At the r2SCAN shifted to the HSE06 gap level, C1 Cu1 O5 Rb5 in No. 25 shows a zero-frequency electronic refractive index of 1.62, a clamped-ion dielectric permittivity ε(∞) of 2.61, a refractive index at 589 nm of 1.66, a zero-frequency electronic birefringence Δn(0) of 0.074, a 589 nm birefringence of 0.086 and a direct absorption edge (α = 1 μm⁻¹) of 2.99 eV.
According to r2SCAN+rVV10 shifted to the HSE06 gap, Ag2 Br6 Rh1 Tl1 in No. 148 has a zero-frequency electronic refractive index of 2.25, a clamped-ion dielectric permittivity ε(∞) of 5.07, a refractive index at 589 nm of 2.43, a zero-frequency electronic birefringence Δn(0) of 0.007, a 589 nm birefringence of 0.024 and a direct absorption edge (α = 1 μm⁻¹) of 2.56 eV.
At the r2SCAN shifted to the HSE06 gap+SOC level, KSrIrH6 in F-43m shows a zero-frequency electronic refractive index of 1.86, a clamped-ion dielectric permittivity ε(∞) of 3.47, a refractive index at 589 nm of 1.90, an Abbe number of 32, a direct absorption edge (α = 1 μm⁻¹) of 4.92 eV and a computed offset of the absorption onset above the band gap of 0.71 eV.
According to r2SCAN shifted to the HSE06 gap, LiGaH4 in Cmcm has a zero-frequency electronic refractive index of 1.74, a clamped-ion dielectric permittivity ε(∞) of 3.01, a refractive index at 589 nm of 1.77, a zero-frequency electronic birefringence Δn(0) of 0.037, a 589 nm birefringence of 0.041 and an Abbe number of 29.